TaB2 on In2AsP(110); r2SCAN with HSE06 band edges (remark: this method failed a lab check: a barrier's change between two contacts on one III–V crystal; this method failed a lab check: a barrier's change between two nitrides or other such compounds on Si or Ge); electron barrier 0.15 eV; hole barrier 0.60 eV
AlGaN2(0001) with an YH2 overlayer; r2SCAN with HSE06 band edges (remark: this method failed its lab check); electron barrier 1.57 eV; hole barrier 2.61 eV
Ir(001) in contact with Ga2O3(100) (β-gallia structure); r2SCAN+rVV10 with HSE06 band edges; electron barrier 0.80 eV; vs lab value: Ir on Ga2O3 (β): Schottky barrier for electrons = 1.29 eV (n-type, e-beam evaporated contact, ideality factor 1.45, I-V)
amorphous Mg0.9La0.1O1.05 in contact with Ge; r2SCAN with hybrid band edges (remark: a learned potential made the glass; this method failed its lab check); electron barrier 2.518 eV; hole barrier 2.481 eV
Pd(001) in contact with YAlO3(100) (orthorhombic perovskite type); r2SCAN+rVV10 with HSE06 band edges; electron barrier 3.90 eV
diamond(100) with a Sc3RuC4 overlayer; r2SCAN with HSE06 band edges (remark: this method failed its lab check); electron barrier 3.96 eV; hole barrier 1.34 eV
RuAl(110) in contact with Si3N4(10−10) (β-silicon nitride structure); r2SCAN+rVV10 with HSE06 band edges; electron barrier 3.48 eV
ZrVSi on ZnSe(001); r2SCAN with HSE06 band edges (remark: this method failed its lab check); electron barrier 1.12 eV; hole barrier 1.17 eV
Pt3Te4 on GaN(000-1); r2SCAN with HSE06 band edges (remark: this method failed its lab check); electron barrier 2.47 eV; hole barrier 0.68 eV
Cr2AlC(0001) [P6_3/mmc] contact on GeO2(10-11) [P3_121]; r2SCAN+rVV10 with HSE06 band edges (remark: this method failed a lab check: a barrier's change between two metals on one substrate); electron barrier 0.30 eV; hole barrier 5.13 eV
O-terminated diamond(111) with a Nb3Rh overlayer; r2SCAN with HSE06 band edges (remark: this method failed its lab check); electron barrier 3.48 eV; hole barrier 1.81 eV
Mo in place of Co at the interface of CoSi2(001) on Si(001), sevenfold, 1.69×10¹⁴ per cm²; r2SCAN (remark: another sort of site lies lower; a lone dopant may differ; an idealized interface; this method failed its lab check); electron barrier 0.40 eV; hole barrier 0.37 eV